When a surface Zn atom (bonded to 3 O, and to C and Zn of the adsorbate; 1.4 Å below the adsorbate-free surface's top heavy atom) beside intact adsorbed ZnEt2 on bare a-InGaZnO$_{4}$ (surface coverage 0.86 nm⁻²) is calculated with HSE06 ΔSCF on r²SCAN+rVV10 geometries (remark: its lab check passed, but had no case like this; one small patch, and a learned potential made the glass; at best metastable, as a reacted form is lower), the Zn 2p3/2 core-level shift with respect to the substrate line is 0.21 eV.